Simulation summary

Within r²SCAN-D4//rev-vdW-DF2, the sublimation Ir2(C3H3N2)2(CO)4(s) → Ir2(C3H3N2)2(CO)4(g) (C3H3N2 has SMILES c1cn[n-]c1) (molecular crystal, space group Pnma, 4 formula units per primitive cell, hypothetical packing copied from the Rh analogue) (remark: the same calculation in rev-vdW-DF2 missed its lab check on differences between like compounds) is found to have an energy of sublimation in the static-lattice approximation of 116.2 kJ mol⁻¹, an approximate solid-to-gas enthalpy change at 298 K (static energy change − 2RT) of 111.2 kJ mol⁻¹ and a D4 dispersion correction to the static sublimation energy of 74.0 kJ mol⁻¹. Within LAK on r²SCAN geometries, a Ga atom (bonded to 4 O; 3.76 Å from the defect) at an O vacancy holding one H (charge +1; as H on metal; the missing O was bonded to 1 In and 2 Zn; nearest metals Zn at 1.8 Å, In at 2.2 Å, Zn at 2.9 Å, Ga at 3.1 Å and Ga at 3.2 Å) in a-InGaZnO4 (low density, 5.24 g/cc) (remark: such values missed their lab check; a learned potential made the glass) is found to have a quadrupole interaction constant C_Q of the ⁷¹Ga nucleus of 17.5 MHz. Within r²SCAN (VASP), La substituting for Al at an intrinsic stacking fault (ISF) on (111) in cubic Al in Fm-3m (remark: this method missed its lab check) is found to have a change in fault energy per 1% of sites, estimated for a dilute random solid solution of -33.6 mJ/m². Within r²SCAN+rVV10 with PBEsol's Born charges and ε∞, Nd-substituted anatase TiO2 with 2 Nd on the Ti sublattice and 1 vacancy on the O sublattice per 12 f.u. (lowest-energy config. found, stress = 0, SG P1, ideal anatase axes, a ≤ b, single domain, const. strain, T = 0 K) (remark: this method missed its lab check; the anatase cell is partly reconstructed) is found to have an effective dielectric constant along the a axis over a ±1 MV/cm field range of 29.6, an induced polarization P_ind (1 MV/cm, E ∥ a, stiffer sense) of 2.52 μC/cm², a stored energy density ∫E dP from 0 to 1 MV/cm along a, in the stiffer sense of 1.26 J/cm³, an induced polarization P_ind (1 MV/cm, E ∥ a, softer sense) of 2.55 μC/cm² and a capacitive energy density at an a-axis electric field of 1 MV/cm with the softer polarity of 1.28 J/cm³. A pair made of carbon on the nitrogen site and germanium on the silicon site in β-Si3N4 (charge +1, on the N site with 3 Si at 1.73 Å, atom: Ge with 3 N at 1.82 to 1.83 Å and 1 C at 1.95 Å, part of the defect) was studied in PBEsol ΔSCF on r²SCAN geometries (remark: such values missed their lab check), where its Ge 2p binding energy minus that of germanium substituting for silicon in charge state 0 equals 0.28 eV. Si-terminated C54 TiSi2(010) with one adsorbed C atom per cell (cut with its top layer 0.72 Å above the next (Ti) layer, 163 Å² surface cell, with a the shortest axis and c the longest) was studied in r²SCAN (remark: not checked against measurements; the bare face reconstructs in this cell), where its share of surface-reflected electrons that conserve k∥ equals 0.44 and its fraction of electrons reflected into a different band equals 0.47. the product complex for the gas-phase abstraction reaction MoF5 + SiH3 → MoF4 + SiH3F (multiplicity = 3) was studied in PBE0-D3(BJ)//ωB97X-D3(BJ) (remark: not checked against measurements), where its ΔH_298 with respect to the isolated reactants equals -265.5 kJ mol⁻¹. The reaction HF(g) → HF(surface, split or whole) on fluorinated TiO2(110) (rutile, rearranged, with terminal F and μ-F) + 0.9 adsorbed HF per nm² (1.15 nm² surface cell) was studied in RPBE//r²SCAN+rVV10 (remark: not checked against measurements; sensitive to the slab's thickness), where its mean differential reaction energy over the range from zero to this coverage equals -0.24 eV. An In atom (with a share of the trapped electrons; neighbours O at 2.11, 2.17, 2.28, 2.28 and 2.46 Å; nearest metal Ga at 2.81 Å; 2.15 Å from the defect) at an O vacancy (charge 0; the missing O was bonded to 1 In and 3 Ga; nearest metals Ga at 1.3 Å, In at 2.2 Å, Ga at 2.4 Å, Ga at 3.0 Å and In at 3.5 Å) in amorphous In-Ga oxide (In:Ga = 1:5) was studied in r²SCAN (remark: not checked against measurements; a learned potential made the glass; with the core hole its sign may differ), where its In 1s BE shift (initial state only) vs. mean In BE of the defect-free film equals 0.07 eV and its initial-state contribution to the In 1s binding energy shift, referenced to the same atom with no defect present equals -0.14 eV. CH2CHCHC adsorbed on Si-terminated CoSi2(111) was studied in rev-vdW-DF2, where its shortest interfacial C–Co bond, adsorbate C to surface Co equals 1.83 Å, its shortest interfacial C–Si bond, adsorbate C to surface Si equals 1.85 Å, its max. C-C bond length (adsorbate) equals 1.47 Å and its longest C–H bond in the adsorbed species equals 1.10 Å. Within HSE06 on r²SCAN geometries, an O atom (bonded to 2 Ga and 1 Zn; 3.82 Å from the defect) at an O vacancy holding two H (charge +2; as one H on metal and a hydroxyl; the missing O was bonded to 2 Ga and 1 Zn; nearest metals Ga at 1.8 Å, Ga at 1.9 Å, Zn at 2.3 Å, Zn at 2.7 Å and Zn at 3.6 Å) in amorphous Ga-Zn oxide (Ga:Zn = 1:2) (remark: such values missed their lab check; a learned potential made the glass) is found to have a C_Q (e²qQ/h) of ¹⁷O of 5.92 MHz. dissociative electron capture by gaseous ScF2 to give ScF⁻ and atomic fluorine was studied in ωB97M-V//ωB97X-D3(BJ) (remark: not checked against measurements), where its minimum energy thermochemically required for the reaction at 0 K equals 5.56 eV. Within BEEF-vdW on rescaled rev-vdW-DF2 geometries, S-doped stepped Rh(211) (one dopant atom on the Rh site 0.7 Å below the surface) (S shifts off the site during geometry optimization) (remark: the same calculation in rev-vdW-DF2 missed its lab check on pure metals; metastable, as a structure with a displaced host atom lies over 1 eV lower; reference state: run without spin, though it may be magnetic) is found to have a segregation energy relative to the equivalent site 4.5 Å below the surface (negative if this site is favored) of -1.94 eV. Within ωB97M-V//r²SCAN+rVV10, the reaction HfCl4 → HfCl3* + Cl* at a full inhibitor layer of iodoethane (bound by EtI → C2H5* + I*; 1.7 per nm²), less one molecule per cell, on amorphous HfO2 with 6.7 OH per nm² (1.19 nm² cell) (remark: not checked against measurements; one patch of a glass that a learned potential made) is found to have a saddle-point energy relative to the isolated reactants of -1.30 eV, an activation energy from the adsorbed state of 1.37 eV, a shift of the transition-state energy by the inhibitor, inhibited less uninhibited surface, each at its best site of 1.25 eV and a reaction energy with the products still adsorbed, referenced to the separated reactants of -1.41 eV. Within optB88-vdW//r²SCAN+rVV10, the reaction O-H* + AlMe2(OiPr) → O-AlMe2* + iPrOH (AlMe2(OiPr) = isopropoxodimethylaluminium) at a full inhibitor layer of bis(dimethylamino)dimethylsilane (bound by SiMe2(NMe2)2 + H* → SiC4H12N* + C2H7N; 1.8 per nm²) on amorphous Al2O3 with 7.2 OH per nm² (1.11 nm² cell) (remark: not checked against measurements; one patch of a glass that a learned potential made; the slab has a lower form) is found to have a saddle-point energy relative to the isolated reactants of -0.58 eV, an activation energy from the adsorbed state of 1.40 eV, a shift of the transition-state energy by the inhibitor, inhibited less uninhibited surface, each at its best site of 1.83 eV, a reaction energy with the products still adsorbed, referenced to the separated reactants of -1.12 eV and a ΔE_rxn (separated reactants → separated products) of -0.57 eV. Within rev-vdW-DF2, the bond scission of adsorbed CH3N(CH)CH3 that gives CH3N(C)CH3* and H* on copper (111) (remark: not checked against measurements) is found to have a reaction energy for separately adsorbed reactants and products of -0.04 eV.